NbSiC2 (P3m1), -0.8% biaxial strain in the (0001) plane by DFT-PBE → electronic density of states near the Fermi level (within about 0.2 eV) 0.264 states/eV per atom, strain-induced change in total energy 1.905 meV per atom, half-trace of the in-plane stress tensor (compression negative) -2.956 GPa
InBSb2 (P-4m2), +1% biaxial strain in the (001) plane by DFT-PBE (remark: doubtful) → electronic density of states near the Fermi level (within about 0.2 eV) 0.132 states/eV per atom
PtCoGeSi (P2_1) by DFT-PBE → electronic density of states near the Fermi level (within about 0.2 eV) 0.540 states/eV per atom
TaWO4 (P-6m2), +1.5% biaxial strain in the (0001) plane, other dimensions held by optB86b-vdW → electronic density of states near the Fermi level (within about 0.2 eV) 0.493 states/eV per atom
NiBi (P63/mmc), on the lattice of NiSb by DFT-PBE → electronic density of states near the Fermi level (within about 0.2 eV) 0.516 states/eV per atom, average band velocity magnitude at EF 7.022 10⁵ m/s, largest atomic spin magnetic moment 0.000 μ_B
Ni2Ge (P6_3/mmc) by DFT-PBEsol (remark: doubtful: the k-mesh, or the interpolation on it, may be too coarse) → electronic density of states near the Fermi level (within about 0.2 eV) 0.602 states/eV per atom
SnZnO2 (P3m1), at 12 GPa by DFT-PBEsol → electronic density of states near the Fermi level (within about 0.2 eV) 0.169 states/eV per atom, average band velocity magnitude at EF 4.582 10⁵ m/s, ΔH relative to R-3m -5.41 meV per atom
PbZnS2 (P-6m2) by PW91 → electronic density of states near the Fermi level (within about 0.2 eV) 0.127 states/eV per atom
Mg3Au (P6_3/mmc), +1.6% biaxial strain in the (0001) plane by optB88-vdW → electronic density of states near the Fermi level (within about 0.2 eV) 0.276 states/eV per atom, strain-induced change in total energy 4.612 meV per atom, half-trace of the in-plane stress tensor (compression negative) 2.182 GPa
θ-TaN, at 12 GPa by WC → electronic density of states near the Fermi level (within about 0.2 eV) 0.036 states/eV per atom
Cd2CrO4 (I4/mmm), at 10 GPa by DFT-PBE → electronic density of states near the Fermi level (within about 0.2 eV) 0.310 states/eV per atom, electron spin polarization in an energy window around EF 84.76 %, largest atomic spin magnetic moment 1.754 μ_B
Ag2CuSn (Pmn2_1), at 5 GPa by SCAN → electronic density of states near the Fermi level (within about 0.2 eV) 0.232 states/eV per atom
InGaNAs (R3m), +3% uniaxial strain along [11-20], other dimensions held by DFT-PBEsol → electronic density of states near the Fermi level (within about 0.2 eV) 0.294 states/eV per atom, strain-induced change in total energy 4.048 meV per atom, uniaxial stress (tension positive) 2.253 GPa
AgPbAs (P4_2/mmc) by DFT-PBEsol → electronic density of states near the Fermi level (within about 0.2 eV) 0.251 states/eV per atom, Voigt–Reuss–Hill shear modulus 9.01 GPa, E_Hill 25.38 GPa, elastic stiffness constant C11 113.2 GPa, elastic stiffness constant C12 32.60 GPa, elastic stiffness constant C13 34.18 GPa
TiReFeNi (P4mm) by TPSS → electronic density of states near the Fermi level (within about 0.2 eV) 1.114 states/eV per atom, average band velocity magnitude at EF 2.005 10⁵ m/s, electron spin polarization in an energy window around EF 1.01 %, largest atomic spin magnetic moment 1.640 μ_B
Cu3Ni (I4/mmm), +2% uniaxial strain along [100] by WC (remark: doubtful: the average over energy may be far from the value at the Fermi level itself, and can even change the other way) → electronic density of states near the Fermi level (within about 0.2 eV) 0.457 states/eV per atom
In5AsSb4 (R3m) by DFT (r2SCAN) (remark: doubtful) → electronic density of states near the Fermi level (within about 0.2 eV) 0.020 states/eV per atom
TaNiAl2 (I-4m2) by optB86b-vdW → electronic density of states near the Fermi level (within about 0.2 eV) 0.777 states/eV per atom, average band velocity magnitude at EF 3.227 10⁵ m/s
Co2NiCu2 (R3m), -1.5% biaxial strain in the (0001) plane, other dimensions held by DFT-PBEsol → electronic density of states near the Fermi level (within about 0.2 eV) 0.740 states/eV per atom, electron spin polarization in an energy window around EF -52.96 %, largest atomic spin magnetic moment 1.583 μ_B, strain-induced change in total energy 8.352 meV per atom, half-trace of the in-plane stress tensor (compression negative) -8.528 GPa
AlCu (P4/mmm) by vdW-DF-cx → electronic density of states near the Fermi level (within about 0.2 eV) 0.320 states/eV per atom, average band velocity magnitude at EF 9.433 10⁵ m/s
NbSnS3Se (P3m1) by DFT (r2SCAN) → electronic density of states near the Fermi level (within about 0.2 eV) 0.366 states/eV per atom
CoIrNi2Si4 (Pm) by DFT (r2SCAN) → electronic density of states near the Fermi level (within about 0.2 eV) 0.324 states/eV per atom
ScAuSi (P-6m2), -0.5% biaxial strain in the (0001) plane by DFT (r2SCAN) (remark: doubtful: the average over energy may be far from the value at the Fermi level itself, and can even change the other way) → electronic density of states near the Fermi level (within about 0.2 eV) 0.248 states/eV per atom
PtNi5Si3 (Amm2), +2.4% biaxial strain in the (001) plane, other dimensions held by DFT-PBE → electronic density of states near the Fermi level (within about 0.2 eV) 0.280 states/eV per atom
AlInMnNi (P4/mmm), +1% biaxial strain in the (001) plane by DFT-PBEsol → electronic density of states near the Fermi level (within about 0.2 eV) 0.558 states/eV per atom, electron spin polarization in an energy window around EF -2.27 %, largest atomic spin magnetic moment 2.474 μ_B, strain-induced change in total energy 1.024 meV per atom, half-trace of the in-plane stress tensor (compression negative) 1.316 GPa
WPtGe (P-62m) by DFT-PBE → electronic density of states near the Fermi level (within about 0.2 eV) 0.682 states/eV per atom
Fe2Ni (P-3m1) by DFT-PBEsol → electronic density of states near the Fermi level (within about 0.2 eV) 1.300 states/eV per atom, average band velocity magnitude at EF 2.587 10⁵ m/s, largest atomic spin magnetic moment 2.419 μ_B
MoCoSi (F-43m) by DFT (r2SCAN) → electronic density of states near the Fermi level (within about 0.2 eV) 1.021 states/eV per atom, average band velocity magnitude at EF 1.919 10⁵ m/s, electron spin polarization in an energy window around EF 86.72 %, largest atomic spin magnetic moment 0.502 μ_B
Ti3V2CN4 (R3m) by RPBE → electronic density of states near the Fermi level (within about 0.2 eV) 0.493 states/eV per atom
NaAg4Sb2 (R-3m) by rev-vdW-DF2 → electronic density of states near the Fermi level (within about 0.2 eV) 0.309 states/eV per atom
Pt2Mo-type VNi2 (Immm), -0.75% biaxial strain in the (010) plane by DFT-PBE → electronic density of states near the Fermi level (within about 0.2 eV) 0.834 states/eV per atom, average band velocity magnitude at EF 3.610 10⁵ m/s
Ag5CuSb2 (Pm) by LAK → electronic density of states near the Fermi level (within about 0.2 eV) 0.157 states/eV per atom